- In₄N₃P [P3m1], substitutional Ga impurity at the In site (Ga_In) (site 2 of 4), 1 in 16: HSE (remark: doubtful: it includes the strain energy of another functional's geometry) substitution energy E_sub -0.2 eV
- La3GeS2 [P-3m1], (11-20) surface, 10.6 Å film: GGA-PBEsol specific surface energy 1.1 J m⁻²
- NiTe [R3m], (11-20) surface plane, 5.2 Å film: optB88-vdW (remark: doubtful: it includes the strain energy of another functional's geometry) specific surface energy 0.7 J m⁻²
- TaCu₂Al [P4mm], substitutional Cd impurity at the Al site (Cd_Al), 1 in 8: MACE-MPA-0 (machine-learned potential) substitution energy E_sub 1.4 eV
- Ba2CuZn [P63/mmc], (10-10) surface, 11.6 Å film: r²SCAN specific surface energy 0.6 J m⁻²
- LaPt₂ZnSi [P4/nmm]: PET-MAD-S 1.6 (machine-learned potential) incompressibility 120 GPa
- Nb₃Ru₄Cu [I4/mmm]: PET-MAD-S 1.6 (machine-learned potential) (remark: without LO-TO splitting) maximum zone-center phonon frequency (no LO-TO splitting) 257 1/cm
- CaRhGeSi₂ [I4mm], (100) surface plane, 6.2 Å film: r²SCAN specific surface energy 1.0 J m⁻²
- TaNb2AlB8 [P6/mmm], Ti substituting for Ta, 1 in 4: BEEF-vdW substitution energy E_sub -1.4 eV
- RbCrI3 [P-1], neutral Cr vacancy (site 2 of 2), 30-atom cell: GGA-PBEsol theoretical width of the largest electronic gap close to E_F 0.731 eV, theoretical E_gap (HOMO-LUMO) 0.000 eV
- Ti₃VC₂N₂ [Cm], neutral vacant N site (Va_N) (next to 5 Ti and 1 V), 32-atom cell, from the pure elements: HSE (remark: doubtful: it includes the strain energy of another functional's geometry) defect formation enthalpy ΔH_f 2.1 eV
- Cs₂Pb₂STe₂ [C2/m]: r²SCAN enthalpy of formation -0.9 eV/atom